2H-CuScO2, native Sc interstitial
functional: r2SCAN with HSE06 band edges
remark: further charges may be stable
number of unpaired electrons in the +3 charge state: 0.00
number of unpaired electrons in the +2 charge state: 1
number of unpaired electrons in the +1 charge state: 0.00
number of unpaired electrons in the -1 charge state: 0.00
number of unpaired electrons in the -3 charge state: 0.00

marcasite-type RuTe2 (Pnnm, orthorhombic), Se substituting for Te, Δμ at the growth limit of lowest defect ΔH_f
functional: r2SCAN with HSE06 band edges
formation energy in the +2 charge state with the Fermi level at the valence band maximum: 1.26 eV
formation energy in the 0 charge state with the Fermi level at the valence band maximum: 0.28 eV

ZnSc2O4 (Fd-3m), O vacancy
functional: r2SCAN with HSE06 band edges
remark: further charges may be stable
number of unpaired electrons in the +2 charge state: 0.00
number of unpaired electrons in the +1 charge state: 1
number of unpaired electrons in the 0 charge state: 0.00

ZrCuGe2 (P4/nmm), (100) surface, ending in ZrCuGe2 over ZrCuGe2
functional: r²SCAN
half the trace of the surface stress tensor (tensile positive): 0.8 N/m